KMgLaTeO6 (F-43m) / PET-OMAD-S+D3(BJ) (machine-learned potential) / lowest ω_opt(Γ) (< 0 if imaginary): -209.2 cm-1
CdPd2Ti (P4/mmm) / MACE-MPA-0 (machine-learned potential) / lowest ω_opt(Γ) (< 0 if imaginary): 83.02 cm-1
RhRu3 (P-6m2) / PET-MAD-S 1.6 (machine-learned potential) / lowest ω_opt(Γ) (< 0 if imaginary): 115.3 cm-1
TiZrBa2O6 (Amm2) / PBE / lowest ω_opt(Γ) (< 0 if imaginary): 81.42 cm-1
Al2CoTi (Pmn21) / PET-OMat-S (machine-learned potential) / lowest ω_opt(Γ) (< 0 if imaginary): 121.6 cm-1
MgFeF4 (Cmmm) / PBEsol (remark: doubtful) / lowest ω_opt(Γ) (< 0 if imaginary): -53.33 cm-1
Ga3SbN4 (P-43m) / PBEsol / lowest ω_opt(Γ) (< 0 if imaginary): 105.5 cm-1
CaCN2 (R-3m), -0.5% biaxial strain in the (0001) plane / PBEsol / lowest ω_opt(Γ) (< 0 if imaginary): 251.0 cm-1 / one-third of the trace of the high-frequency dielectric tensor: 3.466 / long-wavelength index of refraction (isotropic average): 1.862